Calculations on the reaction Mo(MeCp)(CO)2(NO) → O* + C8H7MoNO2* (Mo(MeCp)(CO)2(NO) = dicarbonyl(methylcyclopentadienyl)(nitrosyl)molybdenum) at a full inhibitor layer of acetic acid (bound by AcOH → C2H3O* + O* + ½ H2; 3.9 per nm²) on clean Mo(110) surface (lateral cell area: 1.54 nm²) with rev-vdW-DF2//r2SCAN+rVV10 (remark: not checked against measurements) yield a final-state energy with products adsorbed, relative to reactants at infinite separation of -3.75 eV.

Calculations on the reaction SiH2CH3* → SiH2* + CH3* (decomposition of an adsorbed fragment; the group's CH3 moves to a surface Si atom that is bonded to its site, and its Si atom bonds to a surface Si atom that is bonded to its site) at neighbouring atoms of two dimers in one row (Si-SiH2CH3 and Si-H) on otherwise clean silicon (001)-(2×1) surface (2.36 nm² slab cell) with RPBE//r2SCAN+rVV10 (remark: not checked against measurements; a bare dimer is flat rather than buckled in some state) yield a reaction energy ΔE of 0.12 eV and a reaction energy for forming the product at the most favourable site found of -0.56 eV.

Calculations on the CHC(O)CHCO + O → CC(O)CHCO + OH reaction with all species adsorbed on Ru(10$\bar{1}$1) with optB88-vdW//rev-vdW-DF2 (remark: not checked against measurements) yield a surface reaction energy ΔE, each adsorbate in its own cell of 0.27 eV.

With optB88-vdW//rev-vdW-DF2, we obtain for the reaction CH2C* → CH2* + C* on Al/Co-terminated CoAl(110) (remark: not checked against measurements) a surface reaction energy ΔE, each adsorbate in its own cell of 0.81 eV.

Calculations on the reaction Nb(CO)2* → Nb(CO)* + CO* on Si-terminated NbSi2(10-12) with optB88-vdW//rev-vdW-DF2 (remark: this method puts whole depositions too far uphill; the surface itself rearranges) yield a surface reaction energy ΔE, each adsorbate in its own cell of -0.11 eV.

Calculations on the migration of the cyclo[CCHCHCHCH] ligand from Rh(cyclo[CCHCHCHCH])(cod)* onto the Rh(111) surface, leaving Rh(cod)* (cod: 1,5-cyclooctadiene) with rev-vdW-DF2 (remark: this method puts whole depositions too far uphill) yield a surface reaction energy ΔE, each adsorbate in its own cell of 0.57 eV.

With RPBE//r2SCAN+rVV10, we obtain for the etch step HCl(g) → Cl (on 1 Ta) + H (on 1 C) (HCl breaking its H-Cl bond) on clean TaC(100) surface (lateral cell area of 1.29 nm²) (remark: not checked against measurements) an E(product) − E(separated reactants) of -0.77 eV.

Calculations on the reaction Ta((CH3)3CN)(N(CH3)2)3(NH2)* → Ta((CH3)3CN)(N(CH3)2)2(NH2)* + N(CH3)2* on N-terminated ε-TaN(10-11) with optB88-vdW//rev-vdW-DF2 (remark: this method puts whole depositions too far uphill) yield a surface reaction energy ΔE, each adsorbate in its own cell of -1.53 eV.

Calculations on the reaction Si-O + CH3OH → Si-OCH3 + H-O of one molecule with one Si-O bond in amorphous-phase SiO$_{2}$ (scission of a representative 1.61 Å bond, with 4 O around the attacked silicon and 2 Si subtending 158° at the leaving oxygen) with r2SCAN on r2SCAN+rVV10 geometries (remark: the same calculation in r2SCAN+rVV10 missed its lab check on reaction energies; a learned potential made the glass) yield a reaction energy relative to the gas-phase molecule and the pristine glass (negative = exothermic) of 0.78 eV.

With rev-vdW-DF2, we obtain for CH$_{3}$NH* dissociation into CH$_{3}$* + NH* on ScSi(010) with a mixed Sc/Si termination (c < a < b) (remark: not checked against measurements; the program warned about an electronic state) a surface reaction energy ΔE, each adsorbate in its own cell of 0.00 eV.

Calculations on the reaction C2H6* → 2 CH3* on Al/Ir-terminated IrAl(110) with optB88-vdW//rev-vdW-DF2 (remark: not checked against measurements) yield a surface reaction energy ΔE, each adsorbate in its own cell of 0.40 eV.

Calculations on the reaction O-H* + SiMe2(tBu)(NMe2) → O-SiMe2(tBu)* + HNMe2 (SiMe2(tBu)(NMe2) = (tert-butyl)(dimethylamino)dimethylsilane) on non-crystalline Al$_{2}$O$_{3}$ with 7.2 surface OH groups per square nanometer (lateral cell area: 1.11 nm²) with rev-vdW-DF2//r2SCAN+rVV10 (remark: not checked against measurements; one patch of a glass that a learned potential made; the slab has a lower form) yield a final-state energy with products adsorbed, relative to reactants at infinite separation of -1.30 eV, a reaction energy between isolated reactants and isolated products of -0.92 eV and a reaction energy for desorption of the gaseous product of 0.38 eV.

Calculations on the bond scission of adsorbed IrF$_{4}$ that gives IrF$_{3}$* and F* on iridium (111) with optB88-vdW//rev-vdW-DF2 (remark: this method puts whole depositions too far uphill) yield a surface reaction energy ΔE, each adsorbate in its own cell of -0.51 eV.

Calculations on the reaction SiH3SiH2* → SiH3* + SiH2* on W(110) with r2SCAN+rVV10//rev-vdW-DF2 (remark: not checked against measurements; an adsorbate has partly split) yield a surface reaction energy ΔE, each adsorbate in its own cell of -0.13 eV.

Calculations on the reaction Mg-O + HF → Mg-F + H-O of one molecule with one Mg-O bond in amorphous-phase MgSiO$_{3}$ (average of 3 typical bonds) with rev-vdW-DF2 on r2SCAN+rVV10 geometries (remark: the same calculation in r2SCAN+rVV10 missed its lab check on reaction energies; a learned potential made the glass; the search is unsure in glasses with a metal; many such bonds gave no path; at some sites the attacked bond doesn't fully break) yield a reaction energy relative to the gas-phase molecule and the pristine glass (negative = exothermic) of -0.13 eV.

Calculations on TiI₄* → TiI₃* + I* on N/Ti-terminated TiN(100) with RPBE//rev-vdW-DF2 (remark: this method puts whole depositions too far uphill; an adsorbed state has a lower form, perhaps behind a barrier) yield a surface reaction energy ΔE, each adsorbate in its own cell of -0.90 eV.

Calculations on the reaction Ru(EtCp)* + H2 → RuH* + EtCpH on a-Ta$_{2}$O$_{5}$ with chemisorbed Ru(EtCp) (OH: 4.7 nm⁻², bound through O, formed from Ru(EtCp)2 + O-H* with EtCpH released) (lateral cell area: 1.27 nm²) with HSE06-D3(BJ)//r2SCAN+rVV10 (remark: not checked against measurements; a structure isn't fully relaxed; one patch of a glass that a learned potential made; other bonds change too; the slab has a lower form) yield a reaction energy between isolated reactants and isolated products of 4.13 eV and a reaction energy for desorption of the gaseous product of 3.92 eV.

With rev-vdW-DF2, we obtain for SiBrN(CH$_{3}$)$_{2}$* → SiN(CH$_{3}$)$_{2}$* + Br* on the Si-terminated C54-TiSi$_{2}$(111) surface (remark: not checked against measurements) a surface reaction energy ΔE, each adsorbate in its own cell of 0.22 eV.

Calculations on the reaction Al(hfac)Cl* → AlCl* + hfac* on Al-terminated θ-CuAl2(001) (hfac: hexafluoroacetylacetonate) with r2SCAN+rVV10//rev-vdW-DF2 (remark: this method puts whole depositions too far uphill; the surface itself rearranges) yield a surface reaction energy ΔE, each adsorbate in its own cell of 0.57 eV.

Calculations on ring ligand loss from adsorbed Ta(cyclo[CCHCHCHCH]) to give Ta* and cyclo[CCHCHCHCH]* on the Si termination of TaSi$_{2}$(10$\bar{1}$2) with r2SCAN+rVV10//rev-vdW-DF2 (remark: this method puts whole depositions too far uphill) yield a surface reaction energy ΔE, each adsorbate in its own cell of 2.14 eV.

Calculations on cleavage of chlorine from surface-bound SiH$_{2}$Cl$_{2}$, with SiH$_{2}$Cl and Cl both staying adsorbed, on Mo$_{5}$Si$_{3}$(110) terminated by silicon with optB88-vdW//rev-vdW-DF2 (remark: not checked against measurements) yield a surface reaction energy ΔE, each adsorbate in its own cell of -0.99 eV.

Calculations on the CHCHC(CHC)CHCH + O → CHCHC(CHC)CHC + OH reaction with all species adsorbed on Ni(111) with optB88-vdW//rev-vdW-DF2 (remark: not checked against measurements) yield a surface reaction energy ΔE, each adsorbate in its own cell of 0.18 eV.

With r2SCAN+rVV10, we obtain for the etch step *Ga + *AsH2 + HCl(g) → *Ga-Cl + AsH3(g) (HCl turning AsH2 into AsH3; once the site has reacted with 1 HCl) on GaAs(110), with one OH on each top Ga and one H on each top As (1.35 nm² cell) (remark: not checked against measurements; a surface atom is also pulled from its site; the surface is metastable, as it has a lower form) a ΔE (separated reactants → separated products) of 0.17 eV and an energy of the adsorbed product state with respect to the separated reactants of 0.02 eV.

Calculations on the reaction Si-CH3 + HBr → Si-Br + CH4 of one molecule with one Si-CH3 bond in hydrogenated amorphous silicon carbonitride (SiCN:H) with 39% H (modelled as Si36N22C28H54) (at one 1.87 Å bond picked as typical, with the attacked Si bonded to 1 H and 3 C, and the leaving C to 3 H and 1 Si at angles of 105°, 113° and 114° to the bond) with r2SCAN+rVV10 (remark: this method missed its lab check on reaction energies; the glass is a bond-switching model) yield a final-state energy relative to the free reactant molecule and pristine glass (by-product in the gas phase, negative if exoergic) of -1.21 eV.